Simulation summary

formula	symmetry	functional	result	lab value
rhombohedral Ba3Dy4O9	R-3c	DFT-r2SCAN	density ρ 7.37 g cm⁻³; formation energy with respect to competing phases -5 meV atom⁻¹	-
TiV2GeSi	I4/mmm	DFT-r2SCAN	density ρ 5.94 g cm⁻³; cohesive energy of the solid 5.03 eV per atom; density of states at the Fermi energy 0.42 per eV per atom	-
orthorhombic TaBeAs	Pnma	DFT-r2SCAN	density ρ 10.52 g cm⁻³; formation energy with respect to competing phases 354 meV atom⁻¹; cohesive energy of the solid 4.98 eV per atom; density of states at the Fermi energy 0.17 per eV per atom	-
triclinic LiOH·3H2O	P1	r2SCAN+D4	density ρ 1.60 g cm⁻³; formation energy with respect to competing phases 40 meV atom⁻¹	-
tetragonal CsBa2InPa2O9	P4/mmm	DFT-r2SCAN	density ρ 7.52 g cm⁻³; formation energy with respect to competing phases 12 meV atom⁻¹; cohesive energy of the solid 6.22 eV per atom	-
monoclinic Cs3Mn2F9	C2	r2SCAN+U+rVV10	density ρ 4.43 g cm⁻³; formation energy with respect to competing phases 53 meV atom⁻¹	-
orthorhombic W2TcCo2Si	Cmcm	DFT-r2SCAN	density ρ 13.27 g cm⁻³; formation energy with respect to competing phases 91 meV atom⁻¹; cohesive energy of the solid 6.16 eV per atom; density of states at the Fermi energy 0.89 per eV per atom	-
tetragonal silver indium selenide	-	DFT-r2SCAN	density ρ 5.62 g cm⁻³; formation energy with respect to competing phases -43 meV atom⁻¹	density 5.81 g/cm³ (chalcopyrite, X-ray)